Simulation summary

HSE06 gives a zinc substitutional on silicon (Zn_Si) in zinc blende GeSi (F-43m) (an ordered alloy, charge 0, spin 1, about C3v symmetry, nucleus: Si with 4 Ge at 2.40 to 2.41 Å, 2.4 Å from the atom with the most spin, mean of 6 alike) (remark: probably depends on the cell's size; the isotropic part lacks core polarization) an eigenvalue of A(²⁹Si) closest to zero of 1.17 MHz, an intermediate-magnitude principal value of the ²⁹Si hyperfine tensor of 1.88 MHz and a ²⁹Si principal hyperfine coupling constant of largest magnitude of -4.98 MHz.
ωB97X-D3(BJ) predicts that MoI4 + SiF2 → Mo(SiF2I)I3 (insertion, gas phase) has a molybdenum–iodine distance across the broken bond in the product of 4.01 Å, a Mayer bond order between the formerly bonded Mo and I atoms in the product of 0.08, a length of the newly formed Mo–Si bond in the product of 2.42 Å, a Mayer bond index for the Mo-Si bond formed in the product of 1.00, a length of the newly formed Si–I bond in the product of 2.41 Å and a Mayer bond index for the Si-I bond formed in the product of 1.14.
HSE06 + one-dimensional multiphonon theory gives a tungsten–vacancy defect pair (W_Hf–V_Hf) in m-HfO2 (μ_tot(q = -2) = 0 μB, μ_tot(q = -3) = 1 μB) (remark: such values missed their lab check badly, and real capture can be far faster) an electron trapping cross-section at 300 K, direct multiphonon mechanism, trap charge -2 before capture of 4.9e-21 cm², an electron trapping cross-section at 150 K, direct multiphonon mechanism, trap charge -2 before capture of 1.7e-22 cm², an electron trapping cross-section at 450 K, direct multiphonon mechanism, trap charge -2 before capture of 3.5e-20 cm², an electron capture coefficient Cn at 300 K by direct multiphonon capture, initial charge state -2 of 4.6e-14 cm³/s and an Eσ for electron capture near 300 K, initial charge state q = -2 of 0.13 eV.
PBEsol on r2SCAN+rVV10 geometries predicts that a polar o-phase (Pca21) Hf0.5Zr0.5O2 (011) film with 8 layers of metal ions and vacuum on both sides (polar axis c, Hf and Zr in alternate planes, with 1 × (O added as a peroxide) on each face per 37 Å² cell, faces named by its polarization as cut) (remark: not checked against measurements; the film left that phase as it relaxed, and what it became depends on the search; the bare film is only metastable) has an energy of the peroxide-bearing film minus that of the bare film and the O2 consumed, per added O of -0.889 eV.
HSE06 on r2SCAN geometries gives a Zn atom (bonded to 4 O; 2.68 Å from the defect) at an O vacancy holding one H (charge -1; as H on metal; the missing O was bonded to 1 Ga and 3 Zn; nearest metals Ga at 1.8 Å, Zn at 2.6 Å, Zn at 2.6 Å, Zn at 2.7 Å and Ga at 2.8 Å) in amorphous gallium zinc oxide with an atomic Ga:Zn ratio of 1:1 (remark: such values missed their lab check; a learned potential made the glass; metals trap two of the electrons; includes a lasting rearrangement of the glass) a ⁶⁷Zn quadrupole coupling C_Q (eQV_zz/h) of 31.1 MHz.
HISS gives N substituting for O, with F added, near the a-Al2O3/a-InGaZnO4 interface (0.2 Å into the a-InGaZnO4 from interface 1) (remark: one site in one model; includes a wider rearrangement of the stack; its depth differs with its charge; an unsure charge correction; not checked against measurements) an Eb(F) at constant q = +5 (vs. free F atom, Eb > 0 means bound) of 2.66 eV.
r2SCAN+rVV10 gives the band of the antisymmetric deformation of CH3 bonded to Si (6 modes per cell) at the reacting site before the step O-SiMe3* + Si2Cl6 → O-Si(SiCl3)Cl2* + SiMe3Cl (earlier: SiMe3(NMe2) binds at O-H and loses NMe2 as HNMe2; SiCl3 = trichlorosilyl) on Q³ α-cristobalite SiO2(101) surface (4.9 SiOH nm⁻²) (slab model with a cell area of 1.6 nm²) (remark: such values missed their lab check in r2SCAN+rVV10) a lower end of the band's harmonic frequency range of 1434 cm^-1, an ω_harm (highest mode of the band) of 1465 cm^-1, a harmonic infrared absorption frequency for surface-normal polarisation of 1460 cm^-1 and a ν̃_harm for in-plane polarised light of 1448 cm^-1.
rev-vdW-DF2 + harmonic transition-state theory gives fluorine outdiffusion at the copper (100) surface (the most weakly bound atom of an adsorbed layer of 5.1 F atoms/nm² (3 per cell), with the others left on the surface, from its most stable site 2.15 to 4.3 Å deep to that on the surface) (remark: not checked against measurements; metastable, as a structure with another adatom moved lies lower; a lower route may have been missed; a lower minimum on the inner side makes the barrier from there higher; the saddle leads to a state with another adatom moved) a log₁₀(k/s⁻¹) at 200 °C of 10.3, a log₁₀(k/s⁻¹) at 300 °C of 10.7 and a log₁₀(k/s⁻¹) at 400 °C of 11.0.